At the r2SCAN meta-GGA level, a (201)-oriented surface of cobalt germanide (CoGe2) in Cmce (NSP calculation) shows a surface energy of 1.21 J/m2.

At the r2SCAN meta-GGA level, LaGaAl intermetallic in I4_1md shows a mean energy of a set of vacancies of 2.09 eV.

At the r²SCAN+rVV10 level, Sr2Au3Cd5 intermetallic in Cmc2_1 shows an energy of formation of -0.46 eV/atom.

According to RPBE, SrPd6As4 in P-6m2 (remark: +3.37 eV and +3.36 eV on other faces) has an adsorption energy of C by RPBE of 3.62 eV.

At the RPBE level, a (100)-oriented surface of iron niobium telluride (FeNbTe3) in P2_1/m shows an adsorption energy of O by RPBE of 1.512 eV.

According to r²SCAN+rVV10, ZnIn2GeN4 in Pc has a density of 6.65 g/cm³, an energy above competing phases of 15 meV/atom and a cohesive energy of 4.04 eV/atom.

According to r2SCAN meta-GGA, cerium gold antimonide (CeAuSb) in P6_3/mmc has an energy of formation of -1.04 eV/atom.

According to HSE06 hybrid DFT, lanthanum yttrium oxide (La3YO6) in R-3 (remark: without LO-TO splitting) has a top optical phonon of 563 cm-1.

According to r2SCAN meta-GGA, a (31-1)-oriented surface of TiTaMo intermetallic in C2/m has a surface energy of 2.68 J/m2.

According to the study of doping limits (r²SCAN, against HSE06's band edges), ThONH in P2_1/m has a p-type doping limit above the valence-band top of 1.88 eV.

According to r2SCAN meta-GGA, a (110)-oriented surface of gadolinium palladium oxide (GdPd2O4) in I4_1/a has a surface energy of 1.55 J/m2.

According to r2SCAN meta-GGA, MoNi2Rh intermetallic in Pmm2 has a net moment of 0.00 μB/atom.